Simulation summary

Within r2SCAN meta-GGA, orthorhombic Sc₆Ag₅In [Cmmm] is found to have an energy of formation of -0.32 eV/atom.
Within r2SCAN+rVV10, monoclinic RbTiIBr₄ [C2/m] is found to have an energy of formation of -1.41 eV/atom.
Within r2SCAN meta-GGA, Zr2TiNiPd3As4 [Pm] is found to have an energy of formation of -0.85 eV/atom.
monoclinic AgBiAuTe₃ [P2₁/m] was studied in r2SCAN+rVV10, where its energy of formation equals -0.09 eV/atom.
orthorhombic V₁₂Rh₃Pt [Pmmm] was studied in r2SCAN meta-GGA, where its energy of formation equals -0.40 eV/atom.
rhombohedral Sc₄NiRh₂ [R-3m] was studied in r2SCAN meta-GGA, where its energy of formation equals -0.73 eV/atom.
Within r2SCAN meta-GGA, tetragonal Al₄Si [I4/m] is found to have an energy of formation of 0.12 eV/atom.
rhombohedral Zr₃Fe₇ZnAl [R3m] was studied in r2SCAN meta-GGA, where its energy of formation equals -0.18 eV/atom.
tetragonal Cr₂Rh₉Cu [P4/mmm] was studied in r2SCAN meta-GGA, where its energy of formation equals -0.08 eV/atom.
Within r2SCAN+U, Tl2Ra2Ca3Cu4O12 [I4/mmm] is found to have an energy of formation of -1.83 eV/atom.
Within r2SCAN meta-GGA, monoclinic La₈Rh₃Pt₂ [C2/m] is found to have an energy of formation of -0.76 eV/atom.
Within r2SCAN meta-GGA, Ba2CuF6 [Cmce] is found to have an energy of formation of -3.43 eV/atom.